First-principles data

Crystal; Case; Functional; Remark; Mo 3d5/2 binding energy (referenced to the Fermi level, calibrated to one measured line) [eV]; Mo 3d5/2 binding energy shift relative to the substrate peak [eV]; Initial-state Mo 3d5/2 chemical shift referenced to the substrate signal [eV]; ΔBE_final(Mo 3d5/2) vs. substrate peak [eV]
clean Mo(110); "surface Mo atom (bonded to H and 10 Mo, and to Ta of the adsorbate; 0.1 Å above the adsorbate-free surface's top heavy atom) beside intact adsorbed Ta(NMe2)5, coverage 0.89 per nm²"; r2SCAN ΔSCF on r2SCAN+rVV10 geometries; "its lab check passed, but had no case like this; partly dissociated, with a bond stretched by over 18%; at best metastable, as a reacted form is lower"; 227.74; -0.16; -0.07; -0.09